Formula	Space group	System	Theory	Remark	Result
CaPd5	P6/mmm	r2SCAN structure	GGA-PBEsol	-	ρ₀λ product along a (constant mean free path approximation) 11.9 ×10⁻¹⁶ Ω m²; ρ₀λ product along c (constant mean free path approximation) 6.62 ×10⁻¹⁶ Ω m²; ρλ product (constant mean free path, from the direction-averaged conductivity) 9.40 ×10⁻¹⁶ Ω m²
amorphous In-Ga-O with In:Ga = 1:5	-	O atom (bonded to 1 In and 2 Ga; 2.64 Å from the defect) at an O vacancy holding one H (charge -1; as H on metal; the missing O was bonded to 3 Ga; nearest metals Ga at 1.6 Å, In at 1.8 Å, Ga at 2.1 Å, Ga at 3.1 Å and Ga at 3.4 Å)	HSE06 on r2SCAN geometries	such values missed their lab check; a learned potential made the glass; metals trap two of the electrons, and in HSE06 such forms are almost never as stable as charge +1; the sign means little, as η is near 1	C_Q(¹⁷O) -5.56 MHz
the gas-phase dissociation Ti(NH2)(NMe2) → Ti(NH2) + NMe2	-	-	r2SCAN-D4//ωB97X-D3(BJ)	not checked against measurements; a structure keeps a stray imaginary mode	ΔE<sub>diss</sub>(0 K) 3.49 eV
monoclinic (P21/c) Hf0.5Zr0.5O2 with Yb on 18.8% of the cation sites and compensating vacancies on 4.69% of the O sites	-	stress-free, one quasi-random Hf13Zr13Yb6O61 cell	r2SCAN+rVV10	the monoclinic phase is strongly distorted	crystallographic density 8.108 g cm⁻³; effective polar phonon frequency 331 1/cm
freestanding (110)-oriented film of rocksalt MgO (Fm-3m, 10 cation layers thick)	-	2×2 supercell, 2 NH<sub>3</sub> adsorbed on each surface per 50 Å² cell	one-shot HSE06 on r2SCAN+rVV10 orbitals and geometries	not checked against measurements; sensitive to the arrangement of H; the k-mesh can miss a band edge	ionisation potential averaged over the two faces 6.22 eV; average electron affinity (EA) of the top and bottom surfaces 1.37 eV; calculated bandgap (counting any surface states) 4.9 eV
gaseous WF2(NH2)	-	name: amidodifluorotungsten	ωB97M-V//ωB97X-D3(BJ)	a ground state's spin is unsure	ΔE<sub>elec</sub> (quartet − doublet) 0.04 eV
free pair of neutral carbon and iodine atoms	-	zero of energy at infinitely separated atoms, lowest electronic state obtained	scalar-relativistic r2SCAN	not checked against measurements	V(r = 0.2 Å) 6048.5 eV; V(r = 0.25 Å) 3757.7 eV; V(r = 0.3 Å) 2474.4 eV; V(r = 0.35 Å) 1722.0 eV; V(r = 0.4 Å) 1249.0 eV; V(r = 0.45 Å) 926.2 eV
GaMe3 adsorbed on 4H-SiC(0001), with one OH on each top Si atom	-	molecular adsorbate, areal density 1.02 nm⁻²	r2SCAN+rVV10	an idealized termination	surface distortion energy 0.06 eV; molecular deformation energy on adsorption 0.08 eV; interaction energy of the deformed adsorbate and surface -0.72 eV; change in nonlocal dispersion energy on adsorption -0.34 eV
free pair of neutral silicon and rubidium atoms	-	zero of energy at infinitely separated atoms, lowest electronic state obtained	scalar-relativistic LDA	not checked against measurements	V(r = 0.2 Å) 9728.8 eV; V(r = 0.25 Å) 6021.7 eV; V(r = 0.3 Å) 3915.1 eV; V(r = 0.35 Å) 2677.0 eV; V(r = 0.4 Å) 1916.4 eV; V(r = 0.45 Å) 1420.2 eV
HfO<sub>2</sub>	No. 29	silicon dopant on a hafnium site (SiHf), most favourable atomic arrangement for each defect charge	DD-r2SCAN	the supercell may bias an open shell's anisotropy; not checked against measurements	lowest principal elastic dipole moment at charge +1 and E<sub>F</sub> = E<sub>v</sub> (positive sign: defect expands the lattice) -12.5 eV; elastic dipole tensor, middle principal component, q = +1, E<sub>F</sub> at VBM, positive if the defect expands the lattice -3.7 eV; largest eigenvalue of the defect force-dipole tensor at charge +1, with the Fermi level at the valence band edge (positive when the defect expands the lattice) 4.7 eV
polar orthorhombic (Pca21) Hf0.5Zr0.5O2 with Ge on 9.38% of the cation sites	-	stress-free, one quasi-random Zr15Hf14Ge3O64 cell, uniform polarization reversal with the polar and spacer layers swapping roles	GGA-PBEsol	not checked against measurements	energy difference between the reversed and initial states at fixed dopant positions -1.0 meV per formula unit; P<sub>s</sub> along c (ΔP/2) 40.8 μC cm⁻²
NiSi	No. 62	MnP structure with b < a < c, sheared on the (100) plane in the [010] direction, remaining stresses relaxed to zero	r²SCAN	-	relative volume change at 1.4% shear strain 0.0 %; relative volume change at 3.5% shear strain 0.1 %; relative volume change at 7% shear strain 0.5 %; relative volume change at 10.5% shear strain 1.1 %; relative volume change at 10.9% shear strain 1.2 %; relative volume change at 11.4% shear strain 1.1 %
polar orthorhombic (Pca21) ZrO2 with Ge on 6.25% of the cation sites	-	clamped to the polar phase's (001) plane at +3% biaxial strain, in its own lowest orientation, one quasi-random Zr30Ge2O64 cell	GGA-PBEsol	not checked against measurements	shortest pseudocubic lattice parameter 4.946 Å; intermediate pseudocubic lattice constant 5.184 Å; longest pseudocubic lattice parameter 5.437 Å
polar orthorhombic (Pca21) Hf0.5Zr0.5O2 with Sn on 6.25% of the cation sites	-	(001) film at 0% biaxial strain, one quasi-random Hf15Zr15Sn2O64 cell, single domain, axis 1 the long one and 3 along the polarization as counted from fluorite	LDA	not checked against measurements	d<sub>33</sub>,f along the film normal -4.63 pm/V
Cu native-oxide surrogate, Cu<sub>2</sub>O(100) with 5.6 bridging OH per square nanometer	-	reaction CoCp2 → C10H9Co* + H* (by C-H scission; CoCp2 = bis(cyclopentadienyl)cobalt), slab cell with a surface area of 1.43 nm²	r2SCAN+rVV10	-	d<sub>TS</sub>(H–O) of the bond formed in the reaction 1.44 Å; d<sub>TS</sub>(C–Cu) of the bond formed in the reaction 1.93 Å; d<sub>TS</sub>(C–H) of the bond cleaved in the reaction 1.26 Å; lower bound on the magnitude of the imaginary vibrational frequency at the transition state 238 1/cm
an isolated pair of neutral Br and Tl atoms	-	lowest electronic state found, classical scattering by the repulsive part of the potential, by centre-of-mass energy	scalar-relativistic r2SCAN	not checked against measurements	momentum-transport cross section for collisions at 100 eV 5.22 Å²; momentum-transport cross section for collisions at 300 eV 3.37 Å²; momentum-transport cross section for collisions at 1000 eV 1.93 Å²; momentum-transport cross section for collisions at 3000 eV 1.05 Å²
W (110), bare	-	reaction RuCp2 → C10H9Ru* + H* (by C-H scission; RuCp2 = bis(cyclopentadienyl)ruthenium), slab cell with a surface area of 1.13 nm²	optB88-vdW//r2SCAN+rVV10	not checked against measurements	reaction energy to the adsorbed products, relative to the separated reactants -3.50 eV
gas-phase dissociation HfMe4⁺ → HfMe3 + CH3⁺	-	-	ωB97M-V//ωB97X-D3(BJ)	not checked against measurements	dissociation energy at 0 K 4.52 eV
hydroxylated α-cristobalite SiO<sub>2</sub>(101) (4.9 OH/nm², single silanols)	-	etch step (*O)SiF3 + MeOH(g) → *OH + SiF3(OCH3)(g) (MeOH breaking the last Si-O back bond; once the site has reacted with 2 HF), 1.63 nm² slab model	HSE06-D3(BJ)//r2SCAN+rVV10 with a ωB97M-V cluster correction	r2SCAN+rVV10 missed its lab check on barriers; a higher saddle may lie on the way; the saddle covers only a later part of the step; the saddle covers only part of the step	reverse activation barrier with respect to the adsorbed final state 0.95 eV
the Σ3 (112)[1-10] symmetric tilt grain boundary in CsCl-type IrAl	-	-	RPBE	not checked against measurements	ideal work of separation 3.44 J/m2
BH<sub>3</sub> adsorbed on O-precovered Mo(110) with 8.0 O atoms per nm²	-	lateral cell area: 1.12 nm²	r2SCAN+rVV10//rev-vdW-DF2	the same calculation in rev-vdW-DF2 missed its lab check on clean surfaces; the layer rearranges into a higher form than its reference, and a lower one may exist	binding energy to the surface (negative if bound) -2.25 eV; ΔΔE_ads vs. clean surface (positive = weaker binding) 0.94 eV
wurtzite GaN with 4.17% Zn and 4.17% Hf on the cation sublattice	-	relaxed lattice parameters and positions (zero stress), one Ga<sub>44</sub>Zn<sub>2</sub>Hf<sub>2</sub>N<sub>48</sub> SQS, no configurational averaging	HSE	this method missed its lab check	calculated bandgap (counting any defect levels) 3.1 eV
N3≡Ga• dangling bond near the SiO<sub>2</sub>/GaN polar-face interfaces	-	0.7 Å into the GaN from interface 1, the Ga face, (0001), of GaN against SiO2, total charge 0, reaction: Ga• + NH3 → Ga-NH2 + H	HISS	one path at one site in one model; the dangling bond's spin starts on another atom; the released atom ends up bonded, not free; not checked against measurements	IS energy referenced to the separated reactants, neutral dangling bond and gas-phase NH<sub>3</sub> -0.92 eV; transition-state energy relative to the isolated neutral dangling bond and gas-phase NH<sub>3</sub> 0.46 eV; relative energy of the final state (zero: separated neutral dangling bond and NH<sub>3</sub> gas molecule) 0.39 eV
Sn at the Σ5 (210)[001] symmetric tilt grain boundary in fcc Ir	-	occupying Ir lattice sites, 3.03 solutes per nm²	r²SCAN	-	nearest-neighbor Sn-Ir distance (shortest) 2.82 Å; net Bader charge of the Sn solute atom 1.04 e; additional expansion perpendicular to the boundary plane vs. the clean boundary 0.15 Å